First-principles data

Boltzmann equation in r2SCAN+U run on NiAlW2O8 (No. 1) (remark: without scattering by spins) finished: lattice thermal conductivity anisotropy κ_max/κ_min at room temperature (r2SCAN+U) = 1.41, r2SCAN+U phonon thermal conductivity at room temperature in the direction of poorest heat conduction = 7.22 W/(m·K), orientation-averaged phonon thermal conductivity at room temperature from r²SCAN+U Boltzmann transport calculations = 8.46 W/(m·K)
perturbation theory (r2SCAN) run on Na2GeP2 (No. 72) finished: electronic contribution to the dielectric constant as entered in AMSET = 6.7
r2SCAN run on SrNb2O6 (2 0 1) (No. 62) finished: surface energy γ = 0.81 J/m²
r2SCAN+U run on SrV2(PO4)2F2 (P1) finished: mean atomic volume = 12.2 Å³/atom
r2SCAN run on Ti3SnN (No. 63) finished: net magnetic moment μ = 0.00 μB/atom
Boltzmann equation in the hybrid HSE06+D3 run on Ge2Te3 (No. 12), temperature: 300 (remark: relaxed again to an a axis 11% shorter than its try's) finished: average κ_L at room temperature (HSE06, BTE) = 0.71 W/(m·K), κ_L along the lowest-κ_L direction (HSE06, 300 K) = 0.44 W/(m·K), HSE06 anisotropy ratio (max/min) of the lattice thermal conductivity at room temperature = 2.1, mode-averaged phonon linewidth normalized by frequency at room temperature with the HSE06 hybrid functional = 2.4 %, ratio of coherences' conductivity κ_C to total lattice thermal conductivity at room temperature (Boltzmann equation, HSE06) = 12.29 %
r2SCAN+U run on SrRuO4 (No. 88) finished: modulus of elasticity in shear = 27 GPa, Young's modulus E = 72 GPa
r2SCAN run on CsTh2(PO4)3 (No. 15) finished: ΔH_f = -3.13 eV per atom